Calculated properties

Formula  Symmetry  Method  Result
LaAlSiO5  P31  DD-r2SCANH with spin-orbit coupling  calculated E_gap 8.28 eV
CuSiO3  Pmma  r2SCAN+rVV10  crystallographic density Dx 4.14 g/cm^3; energy relative to competing phases 56 meV per atom; cohesive energy Ec 5.60 eV per atom